Computed values

Compound  Symmetry  Case  Theory  Remark  γ_surf [J/m^2]
Mg3RhAl3Si2  P-62m  (10-10) surface, 11.6 Å film  r2SCAN+SOC  doubtful: it includes the strain energy of another functional's geometry  1.00
(101)-oriented tetragonal NiPd5 surface  P4/mmm  10.6-Å-thick slab  MEAM (force field)  -  1.67
Nb2PtAl3  P63/mmc  (10-10) surface, 4.5 Å film  PET-MAD-S 1.6 (machine-learned potential)  -  2.11
(110)-oriented tetragonal ZnAu3Y4 surface  P4/mmm  12.6-Å-thick slab  r²SCAN  -  1.10
(001)-oriented orthorhombic PtCuSb surface  Cmce  9.7-Å-thick slab  HISS  doubtful: it includes the strain energy of another functional's geometry  1.27
(100)-oriented orthorhombic IrMg2Ca surface  Cmcm  10.6-Å-thick slab  r²SCAN  -  1.08
In2AlSb3  Pmmn  (100) surface, 10.0 Å film  WC  doubtful: it includes the strain energy of another functional's geometry  0.43
(100)-oriented tetragonal ZnLiPO4 surface  I-4  11.8-Å-thick slab  GGA-PBEsol  -  0.65
(001)-oriented orthorhombic Nb2HfSb surface  Cmcm  3.6-Å-thick slab  r2SCAN+SOC  doubtful: it includes the strain energy of another functional's geometry  1.92
(11-20)-oriented trigonal Ga2Pt2ScSr surface  P-3m1  8.8-Å-thick slab  r2SCAN+SOC  doubtful: it includes the strain energy of another functional's geometry  1.30
(11-20)-oriented rhombohedral Al3Cu surface  R-3m  5.6-Å-thick slab  EAM (force field)  -  1.17
(10-10)-oriented hexagonal Ga3PdSc2 surface  P6_3/mmc  9.1-Å-thick slab  HSE06  doubtful: it includes the strain energy of another functional's geometry  1.17
BaYBi  I4/mmm  (001) surface, 9.1 Å film  LDA  doubtful: it includes the strain energy of another functional's geometry  0.34
(110)-oriented tetragonal Cu2Pd3 surface  P4/mmm  7.7-Å-thick slab  SevenNet-0 (machine-learned potential)  -  1.43
(110)-oriented tetragonal Zr5C2N3 surface  I4/mmm  9.2-Å-thick slab  r²SCAN  -  1.54
Sr2NH  R-3m  (10-10) surface, 5.4 Å film  r²SCAN  -  0.95
(100)-oriented monoclinic Cu2Ag5 surface  C2/m  14.2-Å-thick slab  r²SCAN  -  1.24
Hf2Mn3Ga  P63/mmc  (10-10) surface, 8.5 Å film  SevenNet-l3i5 (machine-learned potential)  -  2.15
(110)-oriented rocksalt SnAs surface  Fm-3m  16.2-Å-thick slab  PET-OMat-S (machine-learned potential)  -  0.39
(10-10)-oriented trigonal CrTaN surface  P31m  17.5-Å-thick slab  r2SCAN+rVV10  doubtful: it includes the strain energy of another functional's geometry  2.97
KNa2P  Pmmn  (010) surface, 16.0 Å film  HSE06  -  0.31
(110)-oriented tetragonal Al2Ru3Ta surface  P4/mmm  6.5-Å-thick slab  mBEEF  doubtful: it includes the strain energy of another functional's geometry  2.67
BaAgCuSb2  P4/nmm  (100) surface, 9.4 Å film  PET-OMat-S (machine-learned potential)  -  0.51
(100)-oriented CrB-type YGe surface  Cmcm  10.6-Å-thick slab  r²SCAN  -  1.61